Calculated properties

B1 Os1 [I41md] / time-dependent LDA / main peak of electron energy loss by TDDFT: 29.6 eV
Au2 Cd1 La2 [P4/mbm] / anisotropic Eliashberg theory in PBEsol / superconducting temperature by anisotropic Eliashberg theory: 0.8 K
FeSnSe2 [Pmmn] / DFT-r2SCAN / volume: 26.1 Å³/atom
Ge1 Li1 Ni1 Ru1 [Pnma] / DFT-PBEsol / net moment: 0.00 μB/atom
H2 Hf3 S2 [R-3m] / DFT-PBEsol / volume: 13.1 Å³/atom
Cs1 Cu2 S2 [I4/mmm] / phonons alone in r2SCAN, at 300 K / mean free path of electrons at 300 K in r2SCAN: 5.1 nm
Ag1 Cl1 Cs1 I1 [Cmc21] / r2SCAN+rVV10 / energy above competing phases: 44 meV/atom
Mo1 Sc2 [I4/mmm] / DFT-r2SCAN / volume: 20.9 Å³/atom
Ca1 Ge1 P2 S6 [Pc] / DFT-r2SCAN / electronic permittivity: 6.20
Li4 Mg1 N4 W1 [Pmmn] / DFT-r2SCAN / net moment: 0.00 μB/atom
Be2 Ru1 [P-62m] / DFT-r2SCAN / energy of formation: 0.02 eV/atom
CrB-type ThCo / DFT-PBEsol / density: 12.26 g/cm³ / states at Fermi level: 0.64 per eV per atom